Computed values

BaRu2O6 in P-31m
functional: PBEsol
density of states within about 0.2 eV of the Fermi level: 0.564 states/eV per atom
shear modulus (Hill average): 33.48 GPa
Young's modulus (Hill average): 90.07 GPa
elastic constant C11: 206.5 GPa
elastic constant C12: 134.6 GPa
elastic constant C13: 57.45 GPa

rhombohedral GaAsO3 in R3m, no. 160
functional: r2SCAN
static dielectric constant: 9.2

rhombohedral SbAlF6 in R-3, no. 148
functional: HSE06
remark: without LO-TO splitting
highest zone-center phonon frequency: 616 cm-1

2H delafossite AgAlO2, shear strain of +2.25% between the [11-20] and [0001] directions
functional: PBEsol
lowest optical phonon at the zone centre (negative if imaginary): 50.80 cm⁻¹
mean lattice thermal conductivity at 300 K: 40.20 W/(m K)
lattice thermal conductivity across the c axis at 300 K: 43.59 W/(m K)
lattice thermal conductivity along the c axis at 300 K: 33.43 W/(m K)
mean lattice thermal conductivity at 300 K with a single isotope of each element: 40.72 W/(m K)

Ba2AlIn3O8 in P3
functional: MACE-MPA-0 (machine-learned potential)
volume: 18.8 Å³/atom

monoclinic Li2Al2SSe3 in C2, no. 5
functional: LDA
remark: doubtful: it includes the strain energy of another functional's geometry
formation energy: -1.15 eV/atom

hexagonal BaSr5O6 in P-62m, no. 189
functional: mBEEF
mean electron effective mass: 0.75 m_e

CaTl2Cl4 in C2/m
functional: PBEsol
mean electron effective mass: 0.58 m_e

cubic ZrIr2Zn in Fm-3m, no. 225
functional: PET-OMAD-S (machine-learned potential)
volume: 15.4 Å³/atom

Z-phase TaCrN
functional: optB88-vdW
lowest optical phonon at the zone centre (negative if imaginary): 107.0 cm⁻¹

tetragonal ZrVPb in I4/mmm, no. 139
functional: SOGGA11
theoretical band gap: 0.00 eV

1T-TaS2 in P-3m1, no. 164
functional: rVV10
lowest optical phonon at the zone centre (negative if imaginary): 204.9 cm⁻¹

Cd4Be2STe5 in P3m1
functional: PBEsol
mean electron effective mass: 0.12 m_e

Sn4Ge2SeTe5 in P3m1
functional: r2SCAN
remark: doubtful
mean electronic relative permittivity: 31.43
long-wavelength refractive index (mean over directions): 5.606

rhombohedral KPt2Se3 in R-3m, no. 166
functional: HSE06
formation energy: -0.81 eV/atom

orthorhombic GaAl2P3 in Immm, no. 71
functional: rev-vdW-DF2
density of states within about 0.2 eV of the Fermi level: 0.443 states/eV per atom